Calculated properties

compound  symmetry  case  theory  remark  result
β-Ga₂O₃  C2/m  Ga-site Zn adjacent to Ga-site Fe, charge +1, spin 3/2, on the Ga site with 4 O at a mean 1.84 Å and the Ga site with 6 O at a mean 2.00 Å, about C1 symmetry, nucleus: O with 1 Fe at 1.81 Å and 2 Ga at 1.93 to 2.07 Å, 1.81 Å from the atom with the most spin  DFT-HSE06  the ground state is unsure  Fermi contact hyperfine coupling a_iso of ¹⁷O -7.30 MHz; anisotropic part b of the ¹⁷O hyperfine interaction (A∥ = a_iso + 2b) 7.78 MHz; oxygen-17 quadrupole coupling constant (QCC) -6.79 MHz; asymmetry parameter of the electric-field-gradient (EFG) tensor 0.74; spin-up minus spin-down electron count in the atom's Voronoi cell 0.050 electrons; N_s↑ − N_s↓ in the atom's PAW sphere 0.002 electrons
non-crystalline In–Ga–Zn oxide with [In]:[Ga]:[Zn] = 1:3:2  -  Ga atom (bonded to 4 O; 3.57 Å from the defect) at interstitial H (charge +1; as a hydroxyl; nearest metals Ga at 2.4 Å, Zn at 2.6 Å, In at 3.0 Å, Ga at 3.1 Å and Zn at 3.3 Å)  DFT-r2SCAN  not checked against measurements; a learned potential made the glass; without the cell's charged background, about 0.2 eV higher per unit of positive charge; with the core hole its sign may differ  initial-state gallium 1s core-electron binding energy minus its mean value in the film without defects 0.02 eV; initial-state ΔBE(Ga 1s) vs. the same atom without the defect 0.17 eV
hydroxylated (101) surface of α-cristobalite SiO₂, 4.9 OH nm⁻², all single silanols  -  reaction O-Mn(EtCp)* + H2O + H2O → O-Mn(OH)* + EtCpH + H2O (co-reactant's ligand exchange; following O-H* + Mn(EtCp)2 → O-Mn(EtCp)* + EtCpH; the grafted Mn is bonded to one O and one OH of the surface), surface supercell of 1.63 nm²  HSE06-D3(BJ)//r²SCAN+rVV10  r2SCAN+rVV10 missed its lab check on barriers  activation barrier from the adsorbed state 1.15 eV; saddle-point energy relative to the separated reactants -0.52 eV; E_b,rev referenced to the adsorbed products 0.98 eV; energetic span δE, max(E_j − E_i) with state j after state i, desorption included 1.99 eV
O dangling bond (backed by one Al and one H) with Cl in place of the O near the interface of amorphous Al2O3 on monolayer WSe2  -  0.8 Å deep in a-Al₂O₃, measured from interface 2  r²SCAN+rVV10  one site in one model; shallow levels aren't counted  most stable charge state from VBM to CBM of ML WSe₂ 0.00 e
a-In-Zn-O (cation ratio In:Zn = 2:1)  -  O atom (neighbours Zn at 2.10 Å (which has 4 O), In at 2.11 Å (4 O), In at 2.11 Å (6 O), In at 2.32 Å (6 O); 2.59 Å from the defect) at interstitial H (charge -1; as H on metal; nearest metals Zn at 1.9 Å, In at 2.0 Å, Zn at 2.1 Å, Zn at 2.8 Å and In at 3.3 Å)  LAK on r²SCAN geometries  such values missed their lab check; a learned potential made the glass; usually not the lowest form at this charge  ¹⁷O C_Q 2.30 MHz; EFG tensor asymmetry 0.56
ring opening of adsorbed cyclo[CCCHCH(O)CH] to CHCCCHCHO* on Ir(100)  -  -  r²SCAN+rVV10//rev-vdW-DF2  the same calculation in rev-vdW-DF2 missed its lab check  intrinsic activation energy of the surface step, from the adsorbed reactant 1.13 eV
SiH₂I₂* → SiHI₂* + H* on CoSi₂(111), Si-terminated, 3.4 acac nm⁻² precoverage  -  1.49 nm² cell, acac: acetylacetonate  harmonic transition-state theory on RPBE//rev-vdW-DF2  the surface itself rearranges; the layer rearranges into a lower form than its reference; the layer has a lower arrangement that the search missed; counts from the reactant's rearranged layer; the top may be too high, as its layer is in a higher form than the reactant's; the reactant is unbound in this method, so this means little  log10 of the forward rate coefficient in s⁻¹ at 200 °C -10.6; log10 of the forward rate coefficient in s⁻¹ at 300 °C -6.6; log10 of the forward rate coefficient in s⁻¹ at 400 °C -3.8
hydroxylated monoclinic HfO2(-111), with 2.3 terminal OH, 2.3 bridging OH and 2.3 H2O per nm²  -  reaction O-H* + HfCl4 → O-HfCl3* + HCl (first ligand exchange), 1.31 nm² cell  RPBE//r²SCAN+rVV10  r2SCAN+rVV10 missed its lab check on barriers; a higher saddle may lie on the way; other bonds change too; the products lie above the transition state; the saddle covers only part of the step; the saddle may be that of another motion  highest minimum-to-saddle barrier 0.54 eV; relative energy of the TS (separated reactants = 0) 0.06 eV